Simulation summary

a mean-field microkinetic model on rev-vdW-DF2 (worse than guessing on published processes) predicts that Mo growth on Mo(321) by thermal ALD, half-cycle A: MoF6, half-cycle B: N2H4 (doses: 10 Pa for 2 s then 100 Pa for 10 s, with 5 s purges) (remark: this model missed its lab check; every site acts as a step edge in the model; whether it grows is reversed if a metal atom can join or leave the film with one halogen; saturation is unsure, as dense layers rebuild the surface; no growth of Mo, with solid MoN favoured; that may be false, as this functional puts deposition too far uphill) has a net Mo gain per ALD cycle at a substrate temperature of 100 °C of 0.00 atoms/nm² and a net Mo gain per ALD cycle at a substrate temperature of 200 °C of 0.00 atoms/nm².